Q: What does r2SCAN meta-GGA give for Hf₇SnO₁₆ (space group P1)?
A: The volume per atom is 11.6 A^3/atom.

Q: What does r2SCAN meta-GGA give for the (111) surface plane of PdAu (space group I4₁/amd)?
A: The surface energy is 1.42 J/m².

Task: estimate the r²SCAN+rVV10 result for the (001) surface plane of Ba₂Th₂ScSb₃S₂ (space group I4/mmm).
Answer: surface energy 0.45 J/m²

Task: estimate the r2SCAN meta-GGA result for Hf4Ge2N3 (space group P-3m1).
Answer: D_calc 11.70 g cm⁻³, signed distance to the hull of all other phases (positive above) 274 meV atom⁻¹, cohesive energy of the solid 6.45 eV per atom and DOS at EF 0.15 per eV per atom

Task: estimate the HSE06 hybrid DFT result for Be4TeSe3 (space group Pmn21).
Answer: theoretical Eg^dir 3.70 eV

Q: What does r2SCAN meta-GGA give for the (100) surface plane of ordered CoSb₁.₅As₀.₅ (space group P1̄)?
A: The r2SCAN molecular adsorption energy of H₂ is -0.44 eV.

Q: What does r2SCAN meta-GGA give for W₃Se₅S (space group Cmc2₁)?
A: The volume per atom is 21.3 A^3/atom.

Task: estimate the r²SCAN+rVV10 result for K₃Sc₄Te₈ (space group C2/m).
Answer: formation energy per atom -1.39 eV per atom

Q: What does r2SCAN meta-GGA give for TiGeSi (space group Cmcm)?
A: The theoretical band gap is 0.00 eV.

Task: estimate the r2SCAN meta-GGA result for the (211) surface of La2Pd2O7 (space group Fd-3m).
Answer: work function φ 4.96 eV

Q: What does the study of doping limits (r²SCAN, against HSE06's band edges) give for ZnTeO₄ (space group P2/c)?
A: The depth of the n-type pinning level below the bottom of the conduction band is -0.77 eV and the p-type pinning level E_pin − E_VBM is 1.52 eV.

Task: estimate the HSE06 hybrid DFT result for Zn₂GeSe₄ (space group I4̄).
Answer: theoretical band gap 2.05 eV